Calculated properties

At the r²SCAN level, Li₅Al₁₀Nb₃V₂N₂₀ in #11 shows a V/N of 10.3 Å³ per atom.